r2SCAN predicts that an O atom (bonded to 2 In and 1 Zn; 3.33 Å from the defect) at an O vacancy (charge +2; the missing O was bonded to 1 In, 2 Ga and 1 Zn; nearest metals Zn at 2.0 Å, In at 2.1 Å, Ga at 2.2 Å, Ga at 2.3 Å and In at 3.7 Å) in a-In–Ga–Zn–O with cation ratio In:Ga:Zn = 3:1:2 (remark: such values missed their lab check; a learned potential made the glass; includes a lasting rearrangement of the glass) has a NQCC C_Q for ¹⁷O of 5.59 MHz and a ηQ of 0.29.
transition-state theory on rev-vdW-DF2//r2SCAN+rVV10 predicts that SiH3Cl adsorbed on silicon (100) surface, 2×1 dimer reconstruction, with one hydrogen atom on each dimer atom (1.18 nm² supercell, gas pressure 10 Pa) (remark: not checked against measurements) has a log10 θeq of the intact molecule at 250 °C, neglecting reactions of -9.4.
HSE06 on r2SCAN geometries gives an O atom (bonded to 3 Ga; 3.24 Å from the defect) at interstitial H (charge +1; as a hydroxyl; nearest metals Ga at 2.4 Å, Ga at 2.6 Å, In at 2.7 Å, Ga at 2.9 Å and Ga at 3.6 Å) in amorphous ternary oxide containing indium and gallium in a mole ratio of 1 to 5 (remark: such values missed their lab check; a learned potential made the glass) a NQCC C_Q for ¹⁷O of 4.73 MHz.
scalar-relativistic LDA predicts that an isolated Si⁰–Te⁰ atom pair (lowest state found, referenced to the free atoms) (remark: not checked against measurements) has an energy relative to the separated atoms at R = 0.25 Å of 7740.3 eV, an energy relative to the separated atoms at R = 0.3 Å of 5159.6 eV, an energy relative to the separated atoms at R = 0.35 Å of 3570.1 eV, an energy relative to the separated atoms at R = 0.4 Å of 2513.5 eV, an energy relative to the separated atoms at R = 0.45 Å of 1817.8 eV and an energy relative to the separated atoms at R = 0.5 Å of 1349.5 eV.
r2SCAN+rVV10 gives SiF2 adsorbed on hydroxylated monoclinic HfO2(-111), with 2.3 terminal OH and 2.3 bridging OH per nm² (coverage 0.76 per nm², intact) a total Bader charge summed over the adsorbate atoms, net of nuclear charge of 0.13 e and a vacuum-level change caused by the adsorbate of 0.11 eV.
scalar-relativistic MP2 gives an isolated Y⁰–In⁰ atom pair (lowest state found, referenced to the free atoms) (remark: not checked against measurements; less sure, as one determinant describes the pair poorly) an energy relative to the separated atoms at R = 2.2 Å of 2.001 eV, an energy relative to the separated atoms at R = 2.4 Å of 0.287 eV and an energy relative to the separated atoms at R = 2.6 Å of -0.541 eV.
r2SCAN+rVV10//rev-vdW-DF2 predicts that the reaction Al(hfac)I2* → AlI2* + hfac* on Al-terminated θ-CuAl2(001) (hfac: hexafluoroacetylacetonate) (remark: the same calculation in rev-vdW-DF2 missed its lab check) has a saddle-point energy with respect to the gaseous reactant of -2.26 eV.
CCSD(T)//PBE0-D3(BJ) gives the gas-phase reaction Zn(nBu)Cl → ZnCl + nBu (remark: the same calculation in ωB97M-V missed its lab check) a bond strength as the dissociation enthalpy at T = 298 K of 313.4 kJ/mol.
r2SCAN+rVV10 predicts that lone manganese adatom on suspended monolayer graphene with a subnanometre pore of one missing C6 ring, its 6 rim atoms replaced by oxygen (at the site where it adsorbs) (remark: this method missed its lab check) has a distance from the sheet's mid-plane of 0.42 angstrom.
r2SCAN+rVV10 gives a C atom (in a molecule with no bond to the surface; bonded to H, 2 C and Hf; one of 8 alike) of intact adsorbed Hf(MeCp)2Me(OMe) on α-cristobalite SiO₂(101) surface with 4.9 single silanol groups per nm² (adsorbed at a surface density of 0.61 × 10¹⁴ per cm²) a bond length d(C-H) of 1.08 angstrom, a d_min(C–C) of 1.41 angstrom, a longest C–C bond length of 1.42 angstrom, a bond length d(C-Hf) of 2.48 angstrom and a perpendicular height above the outermost heavy atom of the adsorbate-free substrate of 3.4 angstrom.
optB88-vdW//rev-vdW-DF2 gives HBr on I/Mo(110) at an I precoverage of 6.2 atoms/nm² (supercell area of 1.12 nm²) (remark: the same calculation in rev-vdW-DF2 missed its lab check on clean surfaces) an adsorption energy E_ads (negative = bound) of -0.27 eV and a change in E_ads with respect to the pristine surface (positive = less strongly bound) of 0.24 eV.
HSE06 gives the tetragonal polymorph of ZrO₂ (P42/nmc) with 3.12% of its cation sites taken by Ge and 3.12% by Ti (unstressed, disorder represented by a single Zr₃₀GeTiO₆₄ quasirandom cell) (remark: not checked against measurements; the cell is held, and may deform if free) an average high-frequency dielectric constant ε∞ of 4.72.
r2SCAN gives a Ga atom (with a share of the trapped electrons; neighbours O at 1.85, 1.87 and 1.90 Å; nearest metal In at 2.80 Å; 1.52 Å from the defect) at an O vacancy holding one H (charge -1; as H on metal; the missing O was bonded to 2 In and 1 Ga; nearest metals Ga at 1.5 Å, In at 1.7 Å, In at 2.3 Å, Ga at 3.8 Å and In at 3.9 Å) in a-In–Ga–Zn–O with cation ratio In:Ga:Zn = 2:1:1 (remark: not checked against measurements; a learned potential made the glass; metals trap two of the electrons, and in HSE06 such forms are almost never as stable as charge +1; without the cell's charged background, about 0.2 eV higher per unit of positive charge; with the core hole its sign may differ) a Ga 1s binding energy shift in the initial-state approximation, relative to the Ga mean in the pristine film of 0.16 eV and a Ga 1s binding energy shift in the initial-state approximation, relative to the same atom without the defect of 0.32 eV.
HSE06 gives interstitial H in amorphous In-Zn oxide (In:Zn = 1:1) (Fermi level at the conduction band minimum, against ½H2) (remark: a learned potential made the glass; not checked against measurements) a σEf at the most stable site, over samples, q = +1 of 0.13 eV and a sample-to-sample standard deviation of the defect formation energy at the lowest-energy site (q = -1, only hydride configurations counted at q = -1) of 0.21 eV.
RPBE on rescaled r2SCAN geometries predicts that a pair of oxygen interstitials in aluminum (Al) (Fm-3m) (108-site supercell, O–O distance 2.34 Å, 2 shared host neighbors, each O coordinated by 4 Al) (remark: not checked against measurements; takes r2SCAN's k-mesh correction, which is too large for this functional) has a binding energy (positive for attraction) of 0.069 eV.
PBEsol gives α-diniobium carbide (Pnma) (r2SCAN-optimized geometry with lattice parameters b < c < a) a (ρ₀λ)_a, constant mean free path of 45.3 ×10⁻¹⁶ Ω m², a (ρ₀λ)_b, constant mean free path of 40.3 ×10⁻¹⁶ Ω m², a (ρ₀λ)_c, constant mean free path of 30.9 ×10⁻¹⁶ Ω m² and a ρ×λ figure of merit (constant mean free path, from the isotropic average of the conductivity tensor) of 37.9 ×10⁻¹⁶ Ω m².
PBEsol predicts that Si_ad on Hf/Si-terminated Hf₂Si(101) (CuAl₂ prototype) (ideal bulk truncation, energetically most favorable termination) (remark: the same calculation in r2SCAN missed its lab check on pure metals' adatoms; this ideal face wouldn't be stable in equilibrium) has an Em (∥ [-1-11]) of 2.48 eV and a migration energy perpendicular to [-1-11] of 2.81 eV.
r2SCAN-D4//PBE0-D3(BJ) gives the gas-phase reaction YMeCl2 → YCl2 + Me (remark: not checked against measurements) a bond strength as the dissociation enthalpy at T = 298 K of 264.3 kJ/mol.
B2GP-PLYP-D3(BJ)//ωB97X-D3(BJ) gives the gas-phase dissociative ionization e⁻ + MoCl3Br2 → MoCl2Br2 + Cl⁺ + 2 e⁻ (remark: not checked against measurements) a thermochemical threshold at 0 K of 14.93 eV.
CCSD(T)//ωB97X-D3(BJ) gives dissociative electron attachment to gas-phase SnCl₃(NH₂) yielding SnCl₂(NH₂)⁻ + Cl (remark: not checked against measurements) a thermochemical threshold at 0 K of 0.19 eV.
scalar-relativistic Hartree-Fock gives an isolated pair of neutral C and Sc atoms (lowest electronic state found, head-on collision, by centre-of-mass energy) (remark: not checked against measurements) a classical turning point at 3 eV of 1.415 angstrom, a classical turning point at 10 eV of 1.163 angstrom, a classical turning point at 30 eV of 0.942 angstrom, a classical turning point at 100 eV of 0.723 angstrom, a classical turning point at 300 eV of 0.526 angstrom and a classical turning point at 1000 eV of 0.3245 angstrom.
HSE06 ΔSCF predicts that an N atom (bonded to 3 Si at 1.71 to 1.74 Å; 4.6 Å from the defect's centre; 1.8 Å into the amorphous Si3N4 from the interface) at an O vacancy (charge 0; 1.4 Å into the amorphous SiO2 from the interface) in a stack of SiO2 on Si3N4 (remark: atoms' shifts narrowly missed their lab check; one small model of the interface; atoms move off their sites) has a N 1s binding energy shift relative to the average inside the defect-free amorphous Si₃N₄ of -0.14 eV.
HSE06-D3(BJ)//r2SCAN+rVV10 predicts that the reaction Hf* + 4 F* + Al(CH3)3(g) → Hf vacancy + HfF3(CH3)(g) + AlF(CH3)2(g) at a top Hf atom (originally bonded to 6 F) on amorphous HfF₄ (1.39 nm² supercell) (remark: r2SCAN+rVV10 missed its lab check on which materials etch; one site of one small amorphous model) has an overall ΔE per removed atom of 2.83 eV.
r2SCAN ΔSCF on r2SCAN+rVV10 geometries predicts that a Cl atom (bonded to Si, and to Ru of the surface) of intact adsorbed SiCl2 on bare Ru(0001) surface (adsorbed at a surface density of 0.99 × 10¹⁴ per cm²) (remark: not checked against measurements; at best metastable, as a reacted form is lower) has a ΔBE(Cl 2p3/2) vs. Cl bonded to Si in SiCl₂(g) (adsorbate-free surface work function Φ added) of -2.35 eV, an initial-state contribution to the Cl 2p3/2 core-level shift relative to Cl bonded to Si in gas-phase SiCl₂, with the work function of the adsorbate-free surface added of 0.53 eV and a screening term in ΔEB(Cl 2p3/2) relative to Si-bound Cl in SiCl₂(g), with the adsorbate-free work function φ added to the Fermi-referenced EB of -2.88 eV.
r2SCAN ΔSCF on r2SCAN+rVV10 geometries gives a C atom (bonded to H and 2 C; one of 3 alike) of intact adsorbed pyridine on bare Cu(111) surface (adsorbed at a surface density of 1.14 × 10¹⁴ per cm²) (remark: its lab check passed, but had no case like this; a charge-transfer final state, so the main line may lie higher) a C 1s BE (vs. EF, one-point calibration to experiment) of 285.05 eV.
B2GP-PLYP-D3(BJ)//ωB97X-D3(BJ) predicts that the gas-phase ion-pair formation e⁻ + GaCl(NMe2) → Ga(NMe2)⁺ + Cl⁻ + e⁻ (remark: not checked against measurements) has a thermochemical threshold at 0 K of 6.38 eV.
PBEsol + Boltzmann transport with a constant mean free path gives PtIn (C2/m) (r2SCAN-optimized geometry with lattice parameters b < c < a) (remark: not checked against measurements) a three-axis-averaged transverse orbital Δρ/ρ(0) at Bℓ = 100 T nm (ℓ the mean free path) of 2.3 %, a three-axis-averaged transverse orbital Δρ/ρ(0) at Bℓ = 1000 T nm (ℓ the mean free path) of 57 %, a longitudinal orbital MR ratio [ρ(B) − ρ(0)]/ρ(0) at Bℓ = 100 T nm, three-axis mean of 1.4 % and a longitudinal orbital MR ratio [ρ(B) − ρ(0)]/ρ(0) at Bℓ = 1000 T nm, three-axis mean of 30 %.
rev-vdW-DF2//r2SCAN+rVV10 gives MeCHO adsorbed on bare α-MoO3(010) (coverage 0.77 per nm², intact) (remark: at best metastable, as a reacted form is lower in r2SCAN+rVV10) an adsorption energy (negative if bound) of -0.35 eV.
r2SCAN predicts that polar orthorhombic (Pca21) ZrO2 with Er on 12.5% of the cation sites and compensating vacancies on 3.12% of the O sites (stress-free, one quasi-random Zr28Er4O62 cell) (remark: a more distorted form of the stress-free polar phase is lower) has an orientationally averaged static dielectric constant, clamped cell of 25.7, a static k value along the long a-axis at fixed strain of 21.0, a κ along b (static, fixed strain) of 25.9 and a static dielectric constant along the polar c axis at fixed strain of 30.0.
RPBE//r2SCAN+rVV10 gives the reaction C6H18NSi2* + H2O → SiMe3(NHSiMe3) + OH* at a full inhibitor layer of hexamethyldisilazane (bound by SiMe3(NHSiMe3) → Si2C6H18N* + ½ H2; 2.0 per nm²) on pristine W(110) (surface cell area 1.48 nm²) (remark: r2SCAN+rVV10 missed its lab check on layers' densities and losses; a higher saddle may lie on the way; some of the layer's molecules broke further as it was packed) a transition-state energy relative to the separated reactants of -0.15 eV.
ωB97M-V/C-PCM//B3LYP-D4 gives the aqueous cleavage of the Si-Ge bond of Si(OSiH3)3-GeH3 (a cluster model of SiGe under its native oxide) by HF (3 further explicit waters, etchant at 1 mol/L, associative path) (remark: this method missed its lab check) a ΔGRC relative to isolated reactants (T = 25 °C) of 45.4 kJ/mol, a G_rel of the Si–F bond-forming, H-transfer transition state TS1 (25 °C, zero at separated reactants) of 71.1 kJ/mol, a ΔG for forming the first intermediate, an adduct, from the separate reactants at 25 °C of 61.2 kJ/mol, a G(TS2) − G(separated reactants) for the Si–Ge bond-breaking step at 25 °C of 92.6 kJ/mol and a Gibbs free energy of the product complex relative to the separated reactants at 25 °C of -80.5 kJ/mol.
r2SCAN + Boltzmann transport predicts that Al₆Re (Cmcm) (remark: this method missed its lab check) has an a-axis phonon-limited resistivity at 295 K of 80.3 μΩ·cm, an electrical resistivity due to phonon scattering at 295 K, current along b of 39.3 μΩ·cm, a c-axis phonon-limited resistivity at 295 K of 43.3 μΩ·cm and a ρph,avg at 295 K (average over directions) of 49.2 μΩ·cm.